tetragonal Pb1 Sr4 Te5 (I4/m, #87) by HISS → calculated smallest valence-to-conduction band gap at the same k-point 2.542 eV
orthorhombic Bi6 Ca4 O13 (Amm2, #38) by LDA (remark: doubtful: it includes the strain energy of another functional's geometry) → E<sub>f</sub> -2.18 eV per atom
hexagonal Cu1 In1 (P6<sub>3</sub>/mmc, #194) by LDA → E<sub>f</sub> 0.02 eV per atom
rhombohedral Al3 Hf2 Pd1 (R-3m, #166) by HSE → D(E) averaged from about 0.2 eV below to about 0.2 eV above E<sub>F</sub> 0.503 states/eV per atom
tetragonal Bi1 Zn1 Zr1 (P4/nmm, #129) by r²SCAN → lattice parameter a 4.395 Å, c lattice constant 7.066 Å, density ρ 8.894 g cm⁻³, avg. NN distance r<sub>NN</sub> 2.892 Å, mean bond length at the Zn site for 9-fold coordination 3.016 Å
tetragonal Ga1 N6 Sc2 Y3 (P4/mmm, #123) by GGA-PBEsol → wavenumber of the lowest-lying optical phonon at the Brillouin zone centre (negative if imaginary) -249.7 1/cm
ZnAl2Te4 (I-4) by r²SCAN → wavenumber of the lowest-lying optical phonon at the Brillouin zone centre (negative if imaginary) 64.20 1/cm, Tr(κ<sub>L</sub>)/3 at room temperature 6.358 W/(m K), phonon thermal conductivity κ<sub>ph</sub> in the plane normal to c at room temperature 6.109 W/(m K), κ<sub>L</sub> along the c axis at room temperature 6.856 W/(m K), average lattice thermal conductivity of the isotopically pure crystal at room temperature 6.574 W/(m K)
tetragonal Al3 P2 Sb1 (I-4m2, #119), biaxial ε<sub>∥</sub> = -2%, (001) plane by GGA-PBEsol → strain-induced change in total energy 6.514 meV atom⁻¹, direction-averaged in-plane stress σ<sub>ip</sub> (positive for tension) -2.307 GPa
SrY2Ag2Au (I4mm) by GGA-PBEsol → Debye temperature (elastic) 218.6 K
tetragonal Ag2 Ba3 Mg1 (P4/mmm, #123) by r²SCAN → density ρ 4.937 g cm⁻³, avg. NN distance r<sub>NN</sub> 3.570 Å, lattice parameter a 4.097 Å, c lattice constant 13.07 Å, mean first-shell distance at the Ba site 3.764 Å
cubic Ag1 Sr1 (Pm-3m, #221), at the lattice parameters of SrMg by HSE → D(E) averaged from about 0.2 eV below to about 0.2 eV above E<sub>F</sub> 0.802 states/eV per atom, average electron speed at the Fermi level 6.164 10⁵ m/s
triclinic Cu2 Ge1 Se2 Te2 Zn1 (P1, #1) by SevenNet-l3i5 (machine-learned potential) → polycrystalline transverse sound velocity 1.852 km s⁻¹, Debye temperature (elastic) 211.6 K